Simulation summary

aminated monoclinic HfO2(001), with 3.8 bridging NH2 and 3.8 bridging OH per nm², after adding 3.8 HF per nm², one impact of a neutral 25 eV Ar atom, θ_i = 0°, b = 0.12 Å from F at +0.3 Å and 1.94 Å from Hf at −0.8 Å relative to the top, T_slab = 0 K, at max force on the projectile by RPBE on r2SCAN geometries (remark: not checked against measurements; one trajectory, not a mean) → potential energy relative to the slab at rest and the projectile at infinity 9.70 eV